Calculated properties

Crystal; System; Functional; Remark; Result
crystalline Si3Ge (P-4m2) with 7.5×10²⁰ cm⁻³ of Be impurities at 2.08% Si-site occupancy; chemically ordered alloy, supercell of neutral dopants, mm2 dopant site with 2 Si and 2 Ge nearest neighbors, lattice constants from undoped r2SCAN, SOC not included; HSE06 on r²SCAN geometries; "not checked against measurements; another form is close in energy, and other methods may prefer it"; "Fermi level below the valence band edge (undoped host with as many holes in rigid bands) 0.423 eV; density of states at the Fermi level (undoped host with as many holes in rigid bands) 5.9e+21 per eV per cm³"
ZnSe (F-43m) with P on 3.12% of the Se sites (6.9×10²⁰ cm⁻³); periodic array of neutral dopants, at the undoped r2SCAN lattice, no spin-orbit coupling; r²SCAN; not checked against measurements; "Fermi level below the valence band edge 0.122 eV; Fermi level below the conduction band edge 1.928 eV"
InAs (F-43m) with Ca on 3.12% of the In sites (5.6×10²⁰ cm⁻³); periodic array of neutral dopants, at the undoped r2SCAN+rVV10 lattice, no spin-orbit coupling; TASK on r²SCAN geometries; not checked against measurements; "Fermi level below the valence band edge (undoped host with as many holes in rigid bands) 0.188 eV; density of states at the Fermi level (undoped host with as many holes in rigid bands) 4.5e+21 per eV per cm³"
crystalline GaAlAs2 (P-4m2) with 3.4×10²⁰ cm⁻³ of Si impurities at 1.56% As-site occupancy; ordered alloy, periodic dopants in charge state q = 0, undoped lattice parameters from r2SCAN, w/o SOC; r²SCAN; not checked against measurements; "Fermi level below the valence band edge 0.117 eV; Fermi level below the conduction band edge 1.510 eV"
AlP (F-43m) with Be on 6.25% of the Al sites (1.5×10²¹ cm⁻³); periodic array of neutral dopants, at the undoped r2SCAN lattice, no spin-orbit coupling; LAK on r²SCAN geometries; not checked against measurements; "Fermi level below the valence band edge (undoped host with as many holes in rigid bands) 0.206 eV; density of states at the Fermi level (undoped host with as many holes in rigid bands) 1.1e+22 per eV per cm³"
γ-InSe (R3m) with P on 3.12% of the Se sites (5.3×10²⁰ cm⁻³); bulk layered crystal, periodic array of neutral dopants, site beside 3 In (in its layer's lower half, along z), at the undoped r2SCAN+rVV10 lattice, site symmetry 3m, no spin-orbit coupling; HSE06 on r²SCAN+rVV10 geometries; "not checked against measurements; another form is close in energy, and other methods may prefer it"; "Fermi level below the valence band edge 0.292 eV; Fermi level below the conduction band edge 1.273 eV"
MoS2 (2H polytype, P63/mmc) containing 7.7×10²⁰ Sb atoms per cm³ on 2.08% of its S lattice sites; layered bulk, neutral dopants in a periodic supercell, undoped r2SCAN+rVV10 lattice parameters, without SOC; LAK on r²SCAN+rVV10 geometries; not checked against measurements; Fermi level below the valence band edge (undoped host with as many holes in jellium) 0.385 eV
F-43m ZnSe containing 6.9×10²⁰ cm⁻³ of N_Se defects (3.12% of Se sites); periodic charge-neutral doping, pristine r2SCAN lattice constants, SOC not included; LAK on r²SCAN geometries; not checked against measurements; Fermi level below the valence band edge (undoped host with as many holes in jellium) 0.140 eV